formula; system; functional; remark; result
dissociation of adsorbed BH₃ to adsorbed BH₂ and H on Ir(111) with 3.1 preadsorbed acetylacetonate ligands per nm²; 1.61 nm² cell, acac: acetylacetonate; rev-vdW-DF2; "this method missed its lab check on clean surfaces' barriers; the layer rearranges into a lower form than its reference; an adsorbed state may be short-lived; the layer has a lower arrangement that the search missed; the search may have missed a lower arrangement of the layer; no saddle was found on the path; further bonds break past the saddle; the top lies below the separated reactants or products"; proposed-path peak energy vs. separately adsorbed products -0.20 eV
CoCl₂* + H* → CoCl* + HCl* on Co/Si-terminated CoSi(100) with 15.4 H/nm² precoverage; A = 1.17 nm²; RPBE//rev-vdW-DF2; "the program warned about an electronic state; no saddle, and the path may rise further"; proposed-path peak energy vs. separately adsorbed products 0.95 eV
the reaction SiH3CH3* → SiH2CH3* + H* on Si-terminated TaSi2(10-12) precovered with 7.9 CH3O per nm²; 1.53 nm² cell; optB88-vdW//rev-vdW-DF2; "the same calculation in rev-vdW-DF2 missed its lab check on clean surfaces' barriers; the surface itself rearranges; the layer rearranges into a higher form than its reference, and a lower one may exist; an adsorbed state may be short-lived; the layer rearranges into a lower form than its reference; the layer has a lower arrangement that the search missed; counts from the reactant's rearranged layer; the top may be too high, as its layer is in a higher form than the reactant's; the search may have missed a lower arrangement of the layer; may include a further rebuilding of the surface; the barrier may be far too high, as the top wasn't joined to the reactant; no saddle, as the path falls straight to the products"; proposed-path peak energy vs. separately adsorbed products 0.56 eV
dissociation of adsorbed Si₂H₆ into adsorbed SiH₃SiH₂ and H on the Cl-covered, Si-terminated Mo₃Si(110) surface (8.9 Cl nm⁻²); A = 1.35 nm²; RPBE//rev-vdW-DF2; "the layer rearranges into a higher form than its reference, and a lower one may exist; no saddle, and the path may rise further"; "proposed-path peak energy vs. separately adsorbed products 0.56 eV; peak energy of the proposed reaction pathway with respect to the gaseous reactant 2.24 eV"